{"formula": "NNbO2Pb", "sg": "P4/mmm, No. 123", "case": "P = 6 GPa", "xc": "DFT (r2SCAN)", "dilatation ΔV/V [%]": -2.728}
{"formula": "BiS5Sc3Se", "sg": "P21/m, No. 11", "xc": "GLLB-SC", "calculated energy gap [eV]": 2.75}
{"formula": "zirconium molybdate (ZrMo2O8)", "sg": "C2/m, No. 12", "case": "[001] axis strained uniaxially by +0.8%", "xc": "r2SCAN+D3(BJ)", "calculated energy gap [eV]": 3.32}
{"formula": "cubic double perovskite Ba2BiO6Ta", "xc": "MACE-MPA-0 (machine-learned potential)", "formation energy from the elements [eV per atom]": -2.68}
{"formula": "hafnium vanadium chromium nitride HfVCr2N2", "sg": "Amm2, No. 38", "xc": "DFT (r2SCAN)", "remark": "doubtful", "formation energy from the elements [eV per atom]": -0.76}
{"formula": "B1 aluminum nitride", "case": "[110] axis strained uniaxially by -3%", "xc": "WC", "mh* (harmonic average over directions) [m0]": 0.591}
{"formula": "C7H3F2N", "sg": "P21/m, No. 11", "xc": "HSE06+D3(BJ)", "calculated energy gap [eV]": 4.45}
{"formula": "LiLaO2", "sg": "P4/nmm", "xc": "mBEEF", "mean atomic volume [Å³/atom]": 14.3}
{"formula": "lanthanum lead bismuth oxide LaPb2BiO6", "sg": "R-3, No. 148", "xc": "PET-OMat-S (machine-learned potential)", "frequency of the lowest Γ-point optical mode (negative values denote imaginary frequencies) [cm-1]": 50.37}
{"formula": "B2Ga5InP8", "sg": "R3m, No. 160", "case": "+1.6% strain along the [0001] axis, no transverse cell relaxation", "xc": "DFT-PBEsol", "remark": "doubtful: the gap is so narrow that the bands may be crossed or inverted", "calculated energy gap [eV]": 0.02}
{"formula": "intermetallic LaZr2Pd2", "sg": "I4/mmm, No. 139", "xc": "vdW-DF", "remark": "doubtful: it includes the strain energy of another functional's geometry", "formation energy from the elements [eV per atom]": -0.48}
{"formula": "ZnN2O6", "sg": "Pa-3", "xc": "DFT-PBEsol", "electron effective mass [m0]": 7.49}
{"formula": "fluorosilane (SiH3F)", "sg": "P21/c, No. 14", "case": "+2.25% [001]/[010] shear strain", "xc": "rVV10", "electron effective mass [m0]": 0.81}
{"formula": "Ba2MgO6Se", "sg": "Fm-3m, No. 225", "case": "biaxially strained by -1.2% in the (001) plane", "xc": "DFT (r2SCAN)", "mean atomic volume [Å³/atom]": 12.5}
{"formula": "palladium tin fluoride PdSnF6", "sg": "R-3m, No. 166", "case": "using the PdPbF6 cell parameters", "xc": "DFT (r2SCAN)", "single-crystal elastic constant C11 [GPa]": 30.47, "single-crystal elastic constant C12 [GPa]": 80.05, "single-crystal elastic constant C13 [GPa]": 47.48, "single-crystal elastic constant C33 [GPa]": 132.4, "single-crystal elastic constant C44 [GPa]": 18.57}
{"formula": "CoNiFe6", "sg": "Cmmm", "xc": "PET-OMat-S (machine-learned potential)", "formation energy from the elements [eV per atom]": 0.00}